compound & space group & system & method & remark & result \\
\hline
amorphous Ga-Zn-O with Ga:Zn = 1:1 & - & O atom (bonded to 2 Ga and 1 Zn; 3.28 Å from the defect) at an O vacancy holding one H (charge +1; as H on metal; the missing O was bonded to 1 Ga and 3 Zn; nearest metals Zn at 1.7 Å, Zn at 2.0 Å, Ga at 2.1 Å, Zn at 2.9 Å and Ga at 3.4 Å) & HSE06 on r2SCAN geometries & such values missed their lab check; a learned potential made the glass; the sign means little, as η is near 1 & oxygen-17 quadrupolar coupling C_Q 4.76 MHz \\
OH-terminated m-ZrO$_2$(001) (7.5 bridging OH nm⁻²) & - & O atom (in C9H21O3Ti; bonded to C and Ti; one of 2 alike) of the adsorbed product of the step O-H* + Ti(OiPr)4 → O-Ti(OiPr)3* + iPrOH, surface concentration Γ = 0.93 nm⁻² & PBEsol ΔSCF on r2SCAN+rVV10 geometries & its lab check passed, but had no case like this; the product may have lower forms & E$_B$(O 1s) (adsorbate-free surface E$_{vac}$ = 0, calibrated to one experimental line) 535.90 eV; oxygen 1s core-electron binding energy shift (ΔCEBE) from the same level in the substrate 0.77 eV \\
ZrSiO4 & I41/amd & Re on Zr's site & r²SCAN & the spin is unsure & unpaired electron count at charge -3 0.0; m$_{loc}$(Re), q = +2, PAW-sphere projection 0.78 μ_B; m$_{loc}$(Re), q = +1, PAW-sphere projection 1.64 μ_B; m$_{loc}$(Re), q = 0, PAW-sphere projection 2.53 μ_B; m$_{loc}$(Re), q = -1, PAW-sphere projection 1.74 μ_B; m$_{loc}$(Re), q = -2, PAW-sphere projection 0.95 μ_B \\
transition state of the gas-phase protolysis RhCp(CO)2 + CH3C(O)OH → Rh(CH3C(O)O)(CO)2 + CpH & - & along the singlet reaction coordinate & ωB97X-D3(BJ) & - & r(Rh–C) for the bond being broken 2.35 Å; bond order (Mayer) of the Rh–C bond undergoing cleavage 0.78; r(H–O) for the bond being broken 1.25 Å; bond order (Mayer) of the H–O bond undergoing cleavage 0.43; incipient Rh–O bond distance 2.10 Å; forming-bond Rh-O Mayer BO 0.37 \\
amorphous phase of In-Ga-Zn-O with 1:4:1 cation stoichiometry & - & In atom (neighbours O at 2.01, 2.05, 2.07 and 2.08 Å; nearest metal Ga at 3.16 Å; 3.41 Å from the defect) at an O vacancy holding one H (charge 0; as H on metal; the missing O was bonded to 3 Ga; nearest metals Ga at 1.8 Å, Ga at 2.1 Å, Ga at 2.3 Å, Zn at 2.8 Å and Ga at 3.1 Å) & r²SCAN & a learned potential made the glass; this form is never the stable one in HSE06 & atomic s spin population ρ$_s$ in the PAW sphere 0.004 electrons; atomic p spin population (PAW sphere) 0.001 electrons; local d spin magnetization in the PAW sphere 0.000 electrons \\
diamond cubic Si & Fd-3m & Au on Si's site next to interstitial Fe, in its lowest form at each charge & r²SCAN & the spin is unsure & lowest eigenvalue of the elastic dipole tensor in charge state 0 (positive for lattice expansion) -3.1 eV; second-largest principal component of the elastic dipole tensor for charge state 0 (positive if the defect expands the lattice) 6.1 eV; maximum eigenvalue of the elastic dipole tensor P$_{ij}$ for q = 0 (positive = expansive) 7.9 eV \\
unmodified nickel (111) & - & ordered monolayer of the phosphonic acid C2H7O3P (R-PO(OH)2 → RPO3H* + ½ H2, R = ethyl), surface density 3.85 molecules per nm², 1 in each cell & BEEF-vdW on rev-vdW-DF2 geometries & not checked against measurements & reaction energy per molecule relative to the uncoated surface and gas-phase molecules (negative = favorable) -1.03 eV; work function Φ of the uncoated substrate 5.28 eV \\
hexagonal Ti & P6$_3$/mmc & Os diffusion via vacancies, substitutional on the Ti site, paired with V_Ti & PBEsol on r2SCAN geometries & not checked against measurements & E$_b$(solute–vacancy), with E$_b$ > 0 for attraction 0.31 eV \\
Mo & Im-3m & ordered alloy with selenium at a site fraction x = 1/16 on the molybdenum sublattice, Mo$_{15}$Se cell in Pm-3m, no net charge, uniaxial-stress tension in [100], other stress components zero & r²SCAN & - & ΔV/V$_0$ at 1% tensile strain 0.4 %; ΔV/V$_0$ at 2.5% tensile strain 1.0 %; ΔV/V$_0$ at 5% tensile strain 2.0 %; ΔV/V$_0$ at 7.5% tensile strain 3.0 %; ΔV/V$_0$ at 10% tensile strain 3.8 %; ΔV/V$_0$ at 12.5% tensile strain 4.4 % \\
surface-fluorinated (-111)-oriented monoclinic HfO$_2$ (fluorine areal density 18.3 nm⁻²) & - & surface F atom (bonded to Hf; 0.5 Å below the adsorbate-free surface's top heavy atom) beside intact adsorbed dicobalt hexacarbonyl tert-butylacetylene, surface concentration Γ = 0.76 nm⁻² & r2SCAN ΔSCF on r2SCAN+rVV10 geometries & its lab check passed, but had no case like this; the surface is metastable, as it has a lower form; a bond of the surface opens; less sure, as electrons probably drifted into a level that the hole pulls down & E$_B$(F 1s) (adsorbate-free surface E$_{vac}$ = 0, calibrated to one experimental line) 691.10 eV \\
MoO$_2$Cl* → MoOCl* + O* elementary reaction on Si-terminated Mo$_3$Si ((110) facet) with an O precoverage of 8.9 per nm² & - & supercell area of 1.35 nm² & optB88-vdW//rev-vdW-DF2 & the same calculation in rev-vdW-DF2 missed its lab check on clean surfaces' barriers; the surface itself rearranges; the layer rearranges into a higher form than its reference, and a lower one may exist; the layer has a lower arrangement that the search missed; the barrier may be far too high, as the path may not begin at the reactant's lowest pose & activation energy from the adsorbed reactant 0.64 eV \\
amorphous Ti$_{35}$Al$_{15}$N$_{50}$ with one added Li atom & - & initially placed in the largest voids and relaxed, averaged over sites & r²SCAN & not checked against measurements; a learned potential made the glass & solution energy referenced to bulk Li -0.58 eV \\
the reaction RuF5* → RuF4* + F* on Al-terminated RuAl(100) precovered with 14.9 Al per nm² & - & 1.07 nm² cell & harmonic transition-state theory on optB88-vdW//rev-vdW-DF2 & the same calculation in rev-vdW-DF2 missed its lab check on clean surfaces' barriers; the surface itself rearranges; the layer is metastable; may be too fast, as any rise to the separated fragments isn't counted; further bonds break past the saddle & log10 of the fraction of gas-phase collisions with the surface that lead to reaction at 300 °C 0.0 \\
single WSe$_2$ sheet & - & one impact of a neutral 25 eV H atom, θ = 0°, impact parameters 0.51 Å to the topmost Se and 1.48 Å to W 1.7 Å below the top, T = 0 K, depth z positive into the slab from the highest host atom, z < 0 above it & r2SCAN molecular dynamics & the pseudopotentials make the closest collision's repulsion too low; one trajectory, not a mean & kinetic energy of the target slab 6.2 fs into the simulation 0.50 eV; kinetic energy of the target slab 7.4 fs into the simulation 0.59 eV; kinetic energy of the target slab 7.7 fs into the simulation 0.84 eV; kinetic energy of the target slab 8.9 fs into the simulation 1.60 eV; kinetic energy of the target slab 10.8 fs into the simulation 1.58 eV; kinetic energy of the target slab 13.6 fs into the simulation 1.49 eV \\
amorphous In-Zn-O with In:Zn = 1:1 & - & In atom (bonded to 5 O; to 6 O without the defect; 3.52 Å from the defect) at interstitial H (charge -1; as a hydroxyl; nearest metals Zn at 2.5 Å, In at 2.6 Å, In at 2.8 Å, Zn at 2.8 Å and In at 3.5 Å) & LAK on r2SCAN geometries & such values missed their lab check, which had only other elements; a learned potential made the glass; it may ionize in a larger cell; metals trap two of the electrons, and in HSE06 such forms are almost never as stable as charge +1; includes a lasting rearrangement of the glass & ¹¹⁵In nuclear quadrupole coupling constant (C_Q) -199 MHz \\
amorphous Ga-Zn-O with Ga:Zn = 1:5 & - & Zn atom (bonded to 3 O and 1 H; to 4 O without the defect; 1.59 Å from the defect) at an O vacancy holding two H (charge 0; as two H on metals; the missing O was bonded to 4 Zn; nearest metals Zn at 1.6 Å, Zn at 2.1 Å, Zn at 2.1 Å, Zn at 2.7 Å and Zn at 3.5 Å) & r²SCAN & such values missed their lab check; a learned potential made the glass; includes a lasting rearrangement of the glass & ⁶⁷Zn NQCC (C_Q) -21.1 MHz; EFG tensor asymmetry 0.05 \\
Ru(0001) (clean surface) & - & O atom (bonded to C, and to Ru of the surface; one of 3 alike) of intact adsorbed Cr(CO)6, surface concentration Γ = 0.99 nm⁻² & r2SCAN ΔSCF on r2SCAN+rVV10 geometries & not checked against measurements; at best metastable, as a reacted form is lower & BE(O 1s) + Φ(adsorbate-free surface) − BE(O 1s, O bonded to C in Cr(CO)$_6$ gas) -4.05 eV; O 1s BE shift, initial-state part (adsorbate-free surface WF added, reference: O bonded to C in gas-phase Cr(CO)$_6$) -0.90 eV; electronic relaxation part of the work-function-corrected oxygen 1s XPS shift vs. O attached to C in Cr(CO)$_6$ vapour (Φ of the adsorbate-free surface added) -3.15 eV \\
one S atom on free-standing graphene with a single C vacancy whose 3 rim atoms are replaced by N & - & - & RPBE-D3(0) on r2SCAN+rVV10 geometries & r2SCAN+rVV10 missed the one such barrier measured; bonds of the sheet break open; the atom probably desorbs more easily than it passes; partly strain, at r2SCAN+rVV10's lattice constant & permeation barrier across the sheet relative to the landing site 2.96 eV \\
Ti-doped monoclinic Hf$_{0.25}$Zr$_{0.75}$O$_2$ (P21/c) with 6.25% of cation sites substituted & - & stress-free, Zr$_{23}$Hf$_7$Ti$_2$O$_{64}$ SQS supercell, one configuration & r2SCAN+rVV10 & - & Bader charge of Ti (average) 2.35 e; Bader charge of Zr (average) 2.68 e; Bader charge of Hf (average) 2.72 e; Bader charge of O (average) -1.33 e \\
amorphous In-Ga-O with In:Ga = 1:1 & - & In atom (bonded to 5 O; 3.61 Å from the defect) at an O vacancy (charge 0; the missing O was bonded to 3 Ga; nearest metals Ga at 1.5 Å, Ga at 1.6 Å, Ga at 2.4 Å, In at 3.4 Å and Ga at 3.4 Å) & r²SCAN & such values missed their lab check, which had only other elements; a learned potential made the glass & ¹¹⁵In nuclear quadrupole coupling constant (C_Q) -297 MHz; EFG tensor asymmetry 0.75 \\
the aqueous cleavage of the Si-O bond of Si(OH)2F-OSi(OH)3 (a cluster model of SiO2) by acid hydrolysis with H3O⁺ & - & 1 further explicit water, etchant at 1 mol/L, associative path & ωB97M-V/SMD//B3LYP-D4 & this method missed its lab check; with so few waters the barrier may be far off & Gibbs energy of activation at 25 °C taken as the largest increase from the reactants or any preceding minimum 88.8 kJ/mol; log10 of the Eyring rate constant per bond (s⁻¹) at 25 °C and 1 M etchant -2.8; log_10 of the per-bond second-order Eyring rate constant (M⁻¹ s⁻¹) at 25 °C in the dilute limit -2.8 \\
HCN on θ-CuAl$_2$(101), Al/Cu termination & - & - & rev-vdW-DF2 & this method missed its lab check & adsorption energy ΔE$_{ads}$ (exothermic negative) -1.49 eV; ΔE$_f$ (vs. CH$_4$(g), NH$_3$(g), H$_2$(g)) 1.72 eV \\
amorphous phase of In-Ga-Zn-O with 2:1:1 cation stoichiometry & - & In atom (bonded to 5 O; to 6 O without the defect; 3.80 Å from the defect) at interstitial H (charge -1; as a hydroxyl; nearest metals In at 2.4 Å, Ga at 2.5 Å, In at 2.8 Å, In at 2.8 Å and In at 3.2 Å) & r²SCAN & such values missed their lab check, which had only other elements; a learned potential made the glass; it may ionize in a larger cell; metals trap two of the electrons, and in HSE06 such forms are almost never as stable as charge +1; includes a lasting rearrangement of the glass & ¹¹⁵In nuclear quadrupole coupling constant (C_Q) 236 MHz; EFG tensor asymmetry 0.46 \\
amorphous In-Ga-Zn oxide (In:Ga:Zn = 4:1:1) & - & In atom (bonded to 6 O; 3.68 Å from the defect) at interstitial H (charge -1; as a hydroxyl; nearest metals In at 2.6 Å, In at 2.7 Å, In at 2.7 Å, In at 3.0 Å and In at 3.1 Å) & r²SCAN & not checked against measurements; a learned potential made the glass; it may ionize in a larger cell; metals trap two of the electrons, and in HSE06 such forms are almost never as stable as charge +1; without the cell's charged background, about 0.2 eV higher per unit of positive charge; with the core hole its sign may differ & initial-state indium 1s core-electron binding energy minus its mean value in the film without defects -0.18 eV; ΔE$_B$(In 1s, initial state) with respect to the same site in the defect-free cell -0.03 eV \\
wurtzite AlN & P63mc & S on N's site next to Zr on Al's site, charge +1, spin 1/2, about Cs symmetry, nucleus: Al with 4 N at 1.86 to 1.90 Å, 3.23 Å from the atom with the most spin, mean of 2 alike & HSE & the isotropic part lacks core polarization & ²⁷Al isotropic hyperfine coupling constant 6.46 MHz; ²⁷Al anisotropic hyperfine constant b (A∥ = a + 2b) 0.86 MHz \\
amorphous InGaZnO$_4$ with 6.9 OH/nm² & - & band of the bend of OH bonded to two Zn (one mode per cell) at the reacting site before the step O-H* + TiCl4 → O-TiCl3* + HCl, 1.2 nm² surface cell & GGA-PBEsol & such values missed their lab check in r2SCAN+rVV10; one small patch, and a learned potential made the glass & wave number (harmonic) 767 cm⁻¹ \\
amorphous In-Zn-O with In:Zn = 1:2 & - & Zn atom (bonded to 4 O; 2.50 Å from the defect) at an O vacancy (charge +2; the missing O was bonded to 2 In and 2 Zn; nearest metals In at 2.4 Å, In at 2.4 Å, Zn at 2.5 Å, Zn at 2.5 Å and Zn at 2.8 Å) & r²SCAN & such values missed their lab check; a learned potential made the glass; includes a lasting rearrangement of the glass & ⁶⁷Zn NQCC (C_Q) -34.0 MHz; EFG tensor asymmetry 0.30 \\
bare C54-phase TiSi$_2$(001) & - & Cl atom (bonded to Ti of the surface) of reacted SiMe2Cl2 (split into C2H6ClSi (on Si and Ti) and Cl (on Ti)), surface concentration Γ = 0.64 nm⁻² & r2SCAN ΔSCF on r2SCAN+rVV10 geometries & not checked against measurements; the thin slab distorts; the surface is metastable, as it has a lower form; other products may be lower & core-level Cl 2p3/2 binding-energy shift (relative to Cl bonded to Si in gaseous SiMe2Cl2, after adding the adsorbate-free surface's work function) -3.91 eV; initial-state part of the Cl 2p3/2 shift (relative to Cl bonded to Si in gaseous SiMe2Cl2, after adding the adsorbate-free surface's work function) -1.10 eV; final-state (screening) part of the Cl 2p3/2 shift (relative to Cl bonded to Si in gaseous SiMe2Cl2, after adding the adsorbate-free surface's work function) -2.81 eV \\
an O vacancy holding one H in amorphous In-Y oxide (In:Y = 5:1) & - & mean over sites & r²SCAN & a learned potential made the glass; not checked against measurements; leaves out levels buried in the valence band, so may be too shallow; some of its traps are shallow in r2SCAN, and may ionise in a larger cell & occupied Kohn–Sham defect level relative to the CBM, q = -1 -0.13 eV \\
chlorine interstitial close to the amorphous Al$_2$O$_3$/amorphous InGa$_3$Zn$_2$O$_8$ interface & - & 1.3 Å from interface 2 inside amorphous InGa$_3$Zn$_2$O$_8$, coordinated by 1 Ga + 1 In + 1 Zn in the +1 charge state and by 1 Ga + 1 Zn in the -1 state & HSE & one site in one model; includes a wider rearrangement of the stack; involves a charge at which the stack's own anions bond to each other; the defect moves or rebonds away from this site; not converged with the cell's size; this method missed its lab check & thermodynamic transition level ε(+1/-1) relative to the valence band maximum of amorphous InGa$_3$Zn$_2$O$_8$ 1.67 eV; (+1/-1) charge transition level below the CBM of amorphous InGa$_3$Zn$_2$O$_8$ 1.19 eV; thermodynamic transition level ε(+1/-1) relative to the valence band maximum of amorphous Al$_2$O$_3$ 1.29 eV; (+1/-1) charge transition level below the CBM of amorphous Al$_2$O$_3$ 4.15 eV \\
orthorhombic ZnMgO$_2$ & Pmc2$_1$ & Gd incorporated on the Zn sublattice, ordered alloy, chemical potentials referenced to the elemental phases & r2SCAN with HSE06 band edges & the guest's 4f shell is frozen; not checked against measurements & formation energy with the Fermi level at midgap -4.32 eV; stable charge state q at midgap E$_F$ 1 e \\
amorphous phase of In-Ga-Zn-O with 3:2:1 cation stoichiometry & - & In atom (bonded to 6 O; 3.20 Å from the defect) at an O vacancy holding two H (charge +2; as one H on metal and a hydroxyl; the missing O was bonded to 2 In and 2 Ga; nearest metals Ga at 1.7 Å, In at 2.3 Å, In at 2.4 Å, Ga at 2.6 Å and In at 3.5 Å) & LAK on r2SCAN geometries & such values missed their lab check, which had only other elements; a learned potential made the glass & ¹¹⁵In nuclear quadrupole coupling constant (C_Q) 218 MHz \\